DFT results

crystal	space group	case	functional	calculated bandgap energy [eV]
Fe<sub>2</sub>CoIr<sub>6</sub>	P-31m	biaxial ε<sub>∥</sub> = +1.5%, (0001) plane	PBEsol+DMFT	0.00
LiNi<sub>2</sub>P<sub>2</sub>	I4/mmm	-	HSE06 hybrid DFT	0.00
K<sub>2</sub>CaCd<sub>2</sub>Te<sub>4</sub>	C2/m	-	SOGGA11	2.08
GeZrSnO<sub>6</sub>	Cm	-	DD-r2SCANH	4.89
Li2Zn2PSb	R3m	-	HSE06 hybrid DFT	0.77
ZrTiC	Pmmn	-	HSE06 hybrid DFT	0.00
NiRh<sub>2</sub>	I4/mmm	using the IrRh<sub>2</sub> cell parameters	PBEsol+SOC	0.00
LaNiMnGe<sub>2</sub>	F222	-	HISS	0.00
Ba<sub>6</sub>NaCd<sub>2</sub>In<sub>3</sub>	Immm	-	WC	0.00
La<sub>2</sub>PtGe	Amm2	-	HSE06 hybrid DFT	0.00
Cd<sub>3</sub>Nb<sub>2</sub>O<sub>8</sub>	C2/m	-	HSE06 hybrid DFT	4.58
La<sub>2</sub>Ag<sub>2</sub>ZnHgGa<sub>4</sub>	C222	-	GAM	0.00
Nb<sub>2</sub>ZrTiN<sub>4</sub>	P3m1	-	SCAN	0.00
Zr<sub>2</sub>IrPtCu<sub>2</sub>Al<sub>2</sub>	P-4m2	-	GGA-PBEsol	0.00
MgZnHg<sub>2</sub>SeTe<sub>3</sub>	Pmm2	-	M05-2X	3.37
YLu<sub>3</sub>Ni<sub>4</sub>Sb<sub>4</sub>	P-43m	-	GGA-PBEsol	0.24